Hf(cyclo[CCHCHCHCH])Cp adsorbed on Si-terminated HfSi(210) (axes b < c < a) | rev-vdW-DF2 | shortest Hf–Si bond length between adsorbate and surface 2.67 Å | shortest adsorbate-surface Hf-Hf bond length 3.29 Å | shortest C–Hf bond length between adsorbate and surface 2.52 Å | shortest H–Hf bond length between adsorbate and surface 2.21 Å | shortest C–Si bond length between adsorbate and surface 1.92 Å | length of the longest Hf-C bond within the adsorbed species 2.79 Å